Computed values

crystal, symmetry, functional, result
paramelaconite (Cu4O3), -, r2SCAN, electron density of states mass 3.0 m_e; effective density of conduction states at 300 K 1.3e+20 per cm³; distance to the next conduction band of its spin 0.18 eV; hole mass 1.8 m_e; hole density of states mass 2.8 m_e; effective density of valence states at 300 K 1.1e+20 per cm³
Fe5 Si1, Cmmm, r2SCAN, width of hyperbolic range 0.00 eV; mean interband ε2 from 800 to 2500 nm 39
Cl6 In1 Ta1, R-3m, r²SCAN+rVV10 shifted to the HSE06 gap, refractive index at 589 nm (across c) 2.22; refractive index at 589 nm (along c) 2.31
Al3 Zn1, Cmmm, r2SCAN, interband ε2 (0.5 eV) 281; interband ε2 (0.75 eV) 108; interband ε2 (1 eV) 43; interband ε2 (1.25 eV) 24; interband ε2 (1.5 eV) 20; interband ε2 (2 eV) 35
NiGa2S4 (nickel thiogallate), C2, r2SCAN, shear modulus 27.9 GPa; Young's modulus 70.9 GPa; Poisson ratio 0.27; density 3.78 g/cm³; hydrostatic bulk modulus 51.3 GPa; universal anisotropy index 1.2
LiCaCrF6, P312, r²SCAN+U, nearest neighbours (Cr–F) 1.91 Å; nearest neighbours (Li–F) 2.01 Å; nearest neighbours (Ca–F) 2.27 Å
VCoP, Pnma, r2SCAN, log moment slope with log volume 3.54; hydrostatic bulk modulus 212 GPa
B1 Bi1 S4 Sn1, P21, r²SCAN+rVV10, bulk modulus 24 GPa
Ca4 Mn1 O5, I4/m, r²SCAN+U, mean Bader charge (Ca) 1.52 e; mean Bader charge (Mn) 1.44 e; mean Bader charge (O) -1.51 e
Tl2MgNp3O12, P-1, r²SCAN+U, formation energy -2.39 eV per atom
NdPmO2S, P3m1, r2SCAN, electron density of states mass 1.0 m_e; effective density of conduction states at 300 K 2.7e+19 per cm³; distance to the next conduction band 2.08 eV; hole mass 1.3 m_e; hole density of states mass 2.8 m_e; effective density of valence states at 300 K 1.2e+20 per cm³
YbMn2Sb2, P-3m1, r²SCAN+rVV10, "sizes of spin moments (with spin-orbit coupling, Mn) 4.17 μB"